formula & method & result \\
\hline
Co in Al at 400 K & r2SCAN & free energy of segregation to grain boundaries -0.705 eV; segregation energy at the deepest site -1.09 eV; volume added per dissolved atom -11.0 Å³ \\
monoclinic YTaO4(010)/orthorhombic Ag3PSe4(010) heterointerface & r²SCAN+rVV10 with HSE06 band edges & valence offset (film less substrate) -2.64 eV; conduction offset (film less substrate) 1.66 eV \\
fcc Au(110) on an orthorhombic Sr2Nb2O7(010) substrate & r²SCAN+rVV10 & shortest distance across 2.35 Å; interface dipole 0.781 eV \\
hexagonal Pd2Si(10-10) on a monoclinic CoGe(110) substrate & r²SCAN+rVV10 & work of separation 3.21 J/m²; shortest distance across 2.26 Å; contact potential -0.0731 eV \\